DFT results

Formula & Case & Method & Remark & Activation energy for long-range migration out of the deepest trap site, charge +2 [eV] \\
\hline
oxygen vacancy in low-density amorphous InGaZnO₄ (5.24 g/cm³) & 168-atom sample no. 2 & HISS & a learned potential made the glass; not checked against measurements & 1.61 \\